{"formula": "CsInBr3(0 0 1)", "sg": "#2", "case": "slab thickness = 8.7 Å", "xc": "SevenNet-l3i5 (machine-learned potential)", "surface energy γ [J m⁻²]": 0.05}
{"formula": "ScPt5Zn4", "sg": "#123", "xc": "GGA-PBEsol", "C33 [GPa]": 244.2, "C44 [GPa]": 90.16, "Poisson's ratio (Hill)": 0.331, "polycrystalline longitudinal elastic wave velocity vl [km/s]": 4.451, "transverse wave speed cT in a polycrystalline solid [km/s]": 2.238, "Debye temperature from elastic constants [K]": 306.5}